Simulation summary

Compound & Space group & System & Functional & Remark & Ionization energy [eV] \\
\hline
InSbTe3 & - & free-standing 2D crystal & GGA-PBEsol & doubtful & 5.20 \\
WSTe & - & free-standing 2D crystal & GGA-PBEsol & doubtful & 5.73 \\
InGaNAs & P3m1 & (11-20) surface, 7.5 Å film & r²SCAN+rVV10 & - & 5.31 \\
ZrHf2S3Se3 & - & free-standing 2D crystal & GGA-PBE & - & 5.78 \\